First-principles data

Formula & Symmetry & Method & Result \\
\hline
Cs2MgAgAs (cesium magnesium silver arsenide) & Cmcm & r²SCAN & volume 35.5 Å³ per atom \\
CoSbS & P213 & r²SCAN & formation energy -0.35 eV per atom \\
AcRhSi3 (actinium rhodium silicide) & C2/m & r²SCAN & volume 18.9 Å³ per atom \\
NaScTe2 & R-3m & r²SCAN+rVV10 & shear modulus 24 GPa; Young's modulus 59 GPa \\